Calculated properties

The (100) face of RuB2 [Pmmn] (thickness t = 8.5 Å) was studied in r2SCAN, where its electron work function equals 5.05 eV. Sb substituting for Ge (next to 3 Ni and 3 Pt) in Pt3Ni4Ge3Si [P3m1] (11.1% Sb) was studied in r2SCAN, where its D(E) averaged from about 0.4 eV below to about 0.4 eV above E_F equals 0.348 states/eV per atom. Within r2SCAN+rVV10, MnSbS3 [R-3] is found to have a largest single-site spin moment (m_max) of 3.018 μ_B. Within MS2, a (110) film of CuCl (thickness: approx. 9 Å) is found to have an EA of 3.94 eV. Within r2SCAN, Fe on the vanadium site in L12 VPt3 (on 1 of 8 sublattice sites) is found to have a D(E) averaged from about 0.4 eV below to about 0.4 eV above E_F of 0.877 states/eV per atom, a spin polarisation near the Fermi level of 45.01 %, a total spin moment per cell of 14.26 μ_B and a largest single-site spin moment (m_max) of 3.641 μ_B. Within PBEsol, the (11-20) face of HfZrNbN3 [P3m1] (thickness t = 7.9 Å) is found to have an E_surf of 2.83 J m⁻². ordered Ga0.5Al0.5N [P-4m2] was studied in PBEsol, where its atomic volume equals 10.9 Å³ per atom. Within PBE0@PBE, Cd2SeTe [R3m] is found to have a calculated largest energy gap near the Fermi level of 1.567 eV and a calculated ε(lowest unoccupied) − ε(highest occupied) of 1.567 eV.